Formula  Space group  System  Functional  Remark  Result
H₃OBr  R3m, #160  -  r2SCAN+rVV10  doubtful: it relaxed to a cell whose proportions differ from the given one's by over 8%  volume per atom 12 Å³/atom
Mg₈Bi  I4/mmm, #139  -  r2SCAN  -  volume per atom 23 Å³/atom
C14 Laves phase CaCd₂  -  (101̄0) face, t_film = 5.1 Å  HSE06  -  WF 3.0 eV
Ti₃Pt₂NiAl₃  P6̄2m, #189  -  HSE06  -  calculated E_gap 0.0 eV
AgCu₄  P4/nmm, #129  -  PBEsol+SOC  -  density of states N(E) averaged over approximately EF ± 0.4 eV 0.300 states/eV per atom
face-centered cubic nickel  -  neutral interstitial Ni, 27-atom supercell, referenced to the pure elements  PET-OMat-S (machine-learned potential)  -  E_form 5.7 eV
FeCo₅  P4/mmm, #123  -  PBEsol  -  volume per atom 11 Å³/atom
Y₈Si₅As  I4̄, #82  -  LDA  -  density of states N(E) averaged over approximately EF ± 0.4 eV 0.606 states/eV per atom
Sc3RhAl3Sn2  P-62m  (10-10) surface, 18.0 Å film  HSE06  -  calculated E_gap 0.0 eV
HgZn₃S₃Te  Cm, #8  neutral vacancy on the Hg sublattice, cell size N_atoms = 32  LDA  doubtful  total spin moment ms of the cell 0.426 μ_B; largest atomic spin magnetic moment 0.111 μ_B
Ru₅Pt  P6̄m2, #187  (112̄0) face, t_film = 5.4 Å  LDA  -  WF 4.7 eV
Cd4ZnS5  Imm2  (100) surface, 6.1 Å film  SG4  -  electron affinity (EA) 3.9 eV